DFT results

Q: What does r²SCAN+rVV10 give for the reaction N-H* + WCl5 → N-WCl4* + HCl at a full inhibitor layer of acetic acid (bound by AcOH + NH2* → C2H3O2* + NH3; 4.3 per nm²), less one molecule per cell, on a-Si3N4 surface bearing 4.3 NH2 groups and 4.3 NH groups per nm² (supercell area of 1.16 nm²) (remark: an unconfirmed saddle; one patch of a glass that a learned potential made; the slab has a lower form)?
A: The Bader atomic charge of the N atom taking part in the reaction, at the transition state is -1.92 e, the Bader atomic charge of the H atom taking part in the reaction, at the transition state is 0.41 e, the Bader atomic charge of the W atom taking part in the reaction, at the transition state is 2.31 e and the Bader atomic charge of the Cl atom taking part in the reaction, at the transition state is -0.45 e.

Q: What does r²SCAN+rVV10 give for the etch step *Hf + *NH2 + HCl(g) + H2O(g) → *Hf-Cl + H2O(g) + NH3(g) (HCl turning NH2 into NH3, with H2O as the proton's relay) on aminated monoclinic HfO2(001), with 3.8 bridging NH2 and 3.8 bridging OH per nm² (1.06 nm² cell) (remark: the surface is metastable, as it has a lower form)?
A: The qTS(N) of the reacting atom (Bader) is -1.37 e, the qTS(Cl) of the reacting atom (Bader) is -0.57 e and the qTS(O) of the reacting atom (Bader) is -1.15 e.

Q: What does r²SCAN+rVV10 give for the reaction H(g) + H* → H2(g) (abstraction by a radical) at a surface N adatom on GaN(0001)-2×2, N adatom structure, H-covered (surface supercell of 1.05 nm²)?
A: The Bader atomic charge Q(N) of the reacting atom in the transition-state structure is -1.18 e.

Q: What does r²SCAN+rVV10 give for the reaction N-H* + RuO4 → N* and (RuO4·H)* on TiN(111) capped with a complete NH layer in place of the next N layer (supercell area of 0.93 nm²)?
A: The Bader atomic charge of the N atom taking part in the reaction, at the transition state is -1.53 e, the Bader atomic charge of the H atom taking part in the reaction, at the transition state is 0.54 e and the Bader atomic charge of the O atom taking part in the reaction, at the transition state is -0.94 e.